DFT results

Task: estimate the PBEsol result for AlIn5N3Sb3 [No. 156].
Answer: atomic volume 21.8 Å^3/atom

Q: What does HSE06 give for HfTaZr2Ge2 [P4mm]?
A: The lowest zone-center optical phonon frequency (negative if imaginary) is 77.57 cm^-1.

Task: estimate the HSE06 result for cesium potassium hafnium selenide (Cs2K2HfSe4) [No. 21].
Answer: computed minimum direct band gap 3.169 eV

Q: What does r2SCAN give for La8Zn6AlTl intermetallic [No. 42]?
A: The computed bandgap is 0.00 eV.

Q: What does HSE06@PBE give for rosiaite (lead metaantimonate) (external pressure of 7.5 GPa)?
A: The computed minimum direct band gap is 3.508 eV.

Task: estimate the PBEsol result for magnesium chromium selenide (MgCr5Se8) [No. 216].
Answer: density of states within about 0.4 eV of the Fermi energy 0.304 states/eV per atom, spin polarisation in the vicinity of the Fermi level 97.84 % and highest spin magnetic moment among all atomic sites 3.478 μ_B

Task: estimate the MACE-MPA-0 (machine-learned potential) result for AuSr2O2I [No. 166].
Answer: GH 14.75 GPa, Young's modulus (Voigt–Reuss–Hill average) 39.41 GPa, elastic modulus C11 65.62 GPa, elastic modulus C12 32.99 GPa, elastic modulus C13 24.76 GPa and elastic modulus C33 64.22 GPa

Q: What does HSE06@PBE give for ZrHfO2Se2 [No. 25] (external pressure of 4 GPa)?
A: The computed minimum direct band gap is 1.833 eV.